Simulation summary

Calculations on the (011̄5) surface of PbTiS₂ [R3̄m] with r2SCAN yield a work function φ of 4.47 eV.
With r2SCAN, we obtain for the (210) surface of A15 Nb₃Bi a work function φ of 4.02 eV.
With r²SCAN+rVV10, we obtain for the (310) surface of CsCl-type ScAl a work function φ of 3.67 eV.
Calculations on the (112) surface of HfMoN₂ [Pnma] with r2SCAN yield a work function φ of 4.14 eV.